In2O3 (space group P63mc), at 12 GPa
functional: r²SCAN
spectral reflectance at 589 nm: 17.57 %
real refractive index (589 nm): 2.321
k at 589 nm: 0.484
real refractive index (193 nm): 2.005
k at 193 nm: 0.813
measured: In2O3 (Ia-3) at ambient pressure: refractive index 2.1